{"formula": "one Sb adatom at the triangular-microfaceted B step of the Au(111) surface", "xc": "RPBE", "E_step − E_terrace (adatom at the lower step edge) [eV]": -0.319}
{"formula": "rutile SnO2", "sg": "P42/mnm", "case": "Nb on Sn's site next to Zn on Sn's site, charge +1, spin 1, about C1 symmetry", "xc": "DD-PBE0 on HSE06 geometries", "total niobium spin population [electrons]": 0.00, "total oxygen spin population [electrons]": 2.04, "total tin spin population [electrons]": -0.03, "total zinc spin population [electrons]": 0.00}
{"formula": "amorphous In-Ga-O with In:Ga = 1:5", "case": "In atom (bonded to 5 O; 3.84 Å from the defect) at an O vacancy (charge +2; the missing O was bonded to 3 Ga; nearest metals Ga at 1.7 Å, Ga at 2.1 Å, Ga at 2.2 Å, Ga at 2.5 Å and Ga at 3.3 Å)", "xc": "r2SCAN meta-GGA", "remark": "such values missed their lab check, which had only other elements; a learned potential made the glass", "¹¹⁵In quadrupole coupling C_Q (eQV_zz/h) [MHz]": -264, "quadrupolar asymmetry parameter η_Q": 0.49}
{"formula": "gaseous Nb(NtBu)(NEt2)", "case": "name: (tert-butylimido)(diethylamido)niobium", "xc": "G0W0@ωB97X-D3(BJ)//ωB97X-D3(BJ)", "remark": "not checked against measurements; a ground state's spin is unsure", "E_B of occupied level 25 (numbered from the HOMO, degenerate levels grouped) [eV]": 24.2, "E_B of occupied level 26 (numbered from the HOMO, degenerate levels grouped) [eV]": 26.0, "E_B of occupied level 27 (numbered from the HOMO, degenerate levels grouped) [eV]": 27.0, "E_B of occupied level 28 (numbered from the HOMO, degenerate levels grouped) [eV]": 38.6}
{"formula": "W-site Cu at the commensurate WSi2(110)/TaN(0001) heterointerface, with tetragonal WSi2 and Ta-terminated TaN of WC type", "case": "most stable site, one solute atom per 0.71 nm², matched at 4:9 surface cells, rotated by 0.2°, TaN strained by 3.1% and 2.3%", "xc": "r2SCAN meta-GGA", "remark": "an idealized interface, with no sites tried inside the TaN", "minimum Cu-Si distance from the solute [Å]": 2.31, "minimum Cu-Ta distance from the solute [Å]": 2.66, "minimum Cu-W distance from the solute [Å]": 2.91, "QTAIM charge of the Cu solute [e]": -0.49, "magnetic moment of the Cu solute (Hirshfeld) [μ_B]": 0.00, "Voronoi atomic volume of segregated Cu [Å^3]": 13.3}
{"formula": "homogeneous gas-phase protolytic reaction between SiH2Cl2 and PH3 producing PH2SiHCl2 and H2", "xc": "ωB97M-V//ωB97X-D3(BJ)", "remark": "this method missed its lab check on activation energies", "ΔH‡(298 K) relative to separated reactants on the singlet surface [kJ mol⁻¹]": 233.0}
{"formula": "the aqueous oxidation of the Ge-H bond of GeH2(SiH3)-H (a cluster model of SiGe) by H2O2 with NH3", "case": "3 further explicit waters, etchant at 1 mol/L, its parts already together, one-step oxidation", "xc": "ωB97M-V/C-PCM//B3LYP-D4", "remark": "this method missed its lab check; the change with temperature is unreliable; B3LYP-D4 and ωB97M-V disagree, so the saddle may be misplaced; probably too high, as this functional overestimates saddles with a long O-O bond; ωB97M-V's barriers for Ge and SiGe are far above those from measured etch rates", "log₁₀(k_TST/s⁻¹) per bond (80 °C, [preassociated etchant] = 1 M)": -13.7}
{"formula": "vacuum-separated ZrO2 (-111) slab containing 6 cation layers and constructed from the monoclinic structure (space group P21/c)", "case": "with 2 H2O taken up on each face, doped with 1 Ti for Zr per 44 Å² cell, dopants in the second cation layer", "xc": "r2SCAN on r2SCAN+rVV10 geometries", "remark": "not checked against measurements; sensitive to the arrangement of H", "change in vacuum-level discontinuity on dopant incorporation (surface near the dopants minus remote surface) [eV]": 0.19}
{"formula": "O vacancy with added 2 H near the interface of SiO2 on Si0.75Ge0.25(110) strained to Si", "case": "0.3 Å into the amorphous SiO2 from interface 1", "xc": "HSE06 hybrid DFT", "remark": "one site in one model; not checked against measurements", "binding energy (positive if bound) relative to 2 separate atoms of interstitial H 5.2 Å into the amorphous SiO2 (Fermi level at the VBM of Si0.75Ge0.25) [eV]": 2.20, "binding energy (positive if bound) relative to 2 separate atoms of interstitial H 5.2 Å into the amorphous SiO2 (Fermi level at mid-gap of Si0.75Ge0.25) [eV]": 3.10, "binding energy (positive if bound) relative to 2 separate atoms of interstitial H 5.2 Å into the amorphous SiO2 (Fermi level at the CBM of Si0.75Ge0.25) [eV]": 3.99}
{"formula": "non-crystalline HfSiO4", "case": "reaction Si-O + HBr → Si-Br + H-O of one molecule with one Si-O bond, at one 1.61 Å bond picked for a low transition state, with the attacked Si bonded to 4 O, and the leaving O to 1 Si and 1 Hf at an angle of 109° to the bond", "xc": "r2SCAN+rVV10", "remark": "this method missed its lab check on reaction energies; a learned potential made the glass; other bonds change too; the search is unsure in glasses with a metal; the attacked bond doesn't fully break", "reaction energy relative to the gas-phase molecule and the pristine glass (negative = exothermic) [eV]": 0.15}
{"formula": "4H-SiC", "case": "Ti_Si-N_C associate, 4H polytype, charge 0, spin 1/2, on the hexagonal site of C and the quasi-cubic site of Si, about Cs symmetry, nucleus: Si with 4 C at 1.85 to 1.91 Å, 3.22 Å from the atom with the most spin", "xc": "r2SCAN on HSE06 geometries", "remark": "the isotropic part lacks core polarization", "isotropic HFCC of ²⁹Si [MHz]": -43.8, "anisotropic HF interaction constant b for ²⁹Si (defined by A∥ = a + 2b) [MHz]": -1.77}
{"formula": "additional S atom in a-Ti37Al27C36", "case": "in one cell, at the highest saddle of the easiest endless path, with nearby atoms Al 2.39, Al 2.41, Ti 2.45, Ti 2.45, Ti 2.55, Al 2.74 Å away, without zero-point energy", "xc": "r2SCAN meta-GGA", "remark": "not checked against measurements; for H in metallic glasses such barriers are mostly above the measured ones; a learned potential made the glass", "activation energy of permeability (per atom, from triplet-state S2 gas) [eV]": 0.06}
{"formula": "a-SiO2 terminated by OH at an areal density of 4.1 nm⁻²", "case": "band of the Hf-O stretch of OH bonded to Hf (mixed with the motion of the slab's own bonds; the lower in wavenumber of 2 such; one mode per cell) at the reacting site after the step O-H* + O-Hf(OH)3* → (O)2Hf(OH)2* + H2O (earlier: HfCl4 binds at O-H and loses Cl as HCl, then H2O replaces the grafted group's Cl with OH, releasing HCl (three times)), 1.5 nm² cell", "xc": "r2SCAN+rVV10", "remark": "one small patch, and a learned potential made the glass; the product may have lower forms", "mean bond length ⟨r⟩ of the stretching bonds [Å]": 1.978, "longitudinal interatomic force constant (Cartesian IFC) of the bond [eV/Å²]": 17.4}
{"formula": "pre-reactive complex for gas-phase ligand exchange between IrF6 and Ga(CH3)3 to form Ir(CH3)F5 and Ga(CH3)2F", "case": "quartet", "xc": "ωB97X-D3(BJ)", "Ga-F bond distance (bond that forms during the reaction) [Å]": 1.95, "Ga-F Mayer bond order (bond formed by the reaction)": 0.46}
{"formula": "zinc-blende BN", "case": "V_N-Be_B associate, in its lowest form at each charge", "xc": "HSE06 hybrid DFT", "remark": "not checked against measurements", "defect relaxation volume in charge state +2 at E_F = E_VBM [Å^3]": 6.1, "relaxation volume for q = +2, E_F at the CBM [Å^3]": 7.2, "linear strain dependence of the formation energy under in-plane biaxial tension on (001), defect charge +2, Fermi level pinned at the valence band edge [meV/%]": -240, "strain sensitivity of the defect formation energy under [110] uniaxial tensile stress, signed minimum over orientations (q = +2, Fermi level at VBM) [meV/%]": -159, "upper limit over orientations of the formation energy vs. tensile strain slope, uniaxial stress along [110], charge +2, Fermi energy at the valence band edge [meV/%]": -84}
{"formula": "amorphous oxide with a metal composition of In:Ga:Zn = 10:1:1", "case": "O atom (bonded to 3 In and 1 Zn; 2.80 Å from the defect) at an O vacancy holding two H (charge +2; as one H on metal and a hydroxyl; the missing O was bonded to 3 In and 1 Ga; nearest metals Ga at 1.8 Å, In at 2.2 Å, In at 2.5 Å, In at 2.8 Å and In at 3.6 Å)", "xc": "LAK on r2SCAN geometries", "remark": "such values missed their lab check; a learned potential made the glass; includes a lasting rearrangement of the glass", "oxygen-17 quadrupolar coupling C_Q [MHz]": 3.35}